Computed values

| Compound | Case | Functional | Remark | Result |
|---|---|---|---|---|
| a-SiO₂ with a surface OH coverage of 4.1 per nm² | reaction O-H* + Ru(EtCp)2 → O-Ru(EtCp)* + EtCpH (Ru(EtCp)2 = bis(ethylcyclopentadienyl)ruthenium) at a full inhibitor layer of (dimethylamino)trimethylsilane (bound by SiMe3(NMe2) + H* → SiC3H9* + C2H7N; 2.8 per nm²), 1.45 nm² cell | HSE06-D3(BJ)//r2SCAN+rVV10 | not checked against measurements; one patch of a glass that a learned potential made; the slab has a lower form | reaction energy from the separated reactants to the adsorbed products 3.06 eV; ΔE_r for non-interacting reactants going to non-interacting products 2.65 eV |
| amorphous WO₃ with an OH density of 4.1 nm⁻², as a model of native W oxide | reaction [C4H9S]* + MoCl5 → Cl* + [C4H9S]MoCl4 at a full inhibitor layer of butanethiol (bound by BuSH + OH* → C4H9S* + H2O; 4.1 per nm²), less one molecule per cell,, 1.46 nm² cell | optB88-vdW//r2SCAN+rVV10 | not checked against measurements; one patch of a glass that a learned potential made | ΔE_r for non-interacting reactants going to non-interacting products -0.10 eV |
| unpassivated clean GaN(11-20) surface | reaction Mg(C5H5)2(g) → MgC5H5* + C5H5* (dissociative adsorption; MgC5H5 goes to the Ga atom and C5H5 to the N atom) at two bonded surface atoms (bare Ga and bare N), 1.14 nm² cell | rev-vdW-DF2//r2SCAN+rVV10 | not checked against measurements; one fragment hasn't reached its own site | reaction energy ΔE, separated reactants → product -1.21 eV |
| a-Al₂O₃ with a surface OH coverage of 7.2 per nm² | reaction O-H* + Hf(MeCp)2Me(OMe) → O-Hf(MeCp)2Me* + MeOH (Hf(MeCp)2Me(OMe) = methoxo(methyl)bis(methylcyclopentadienyl)hafnium), 2.22 nm² cell | r2SCAN+rVV10 | not checked against measurements; one patch of a glass that a learned potential made; the slab has a lower form | reaction energy from the separated reactants to the adsorbed products -1.43 eV; ΔE_r for non-interacting reactants going to non-interacting products -0.82 eV; desorption energy of the gaseous by-product 0.61 eV |
| CH₂NH₂* → CH₂* + NH₂* on Mo(110) | - | optB88-vdW//rev-vdW-DF2 | not checked against measurements | energy change of the surface reaction, each species adsorbed on its own -0.90 eV |
| the reaction Co(PF3)2* → Co(PF3)* + PF3* on Al/Co-terminated CoAl(110) | - | RPBE//rev-vdW-DF2 | this method puts whole depositions too far uphill | energy change of the surface reaction, each species adsorbed on its own -0.38 eV |
| decomposition of chemisorbed or physisorbed AlHI to surface-bound AlI and H on Al/Sc-terminated Al₃Sc(111) | - | r2SCAN+rVV10//rev-vdW-DF2 | this method puts whole depositions too far uphill | energy change of the surface reaction, each species adsorbed on its own -0.29 eV |
| HfSi(210) surface reaction CH₃N* → CH₂N* + H* (Si-terminated slab, cell edges b < c < a) | - | RPBE//rev-vdW-DF2 | not checked against measurements | energy change of the surface reaction, each species adsorbed on its own 0.74 eV |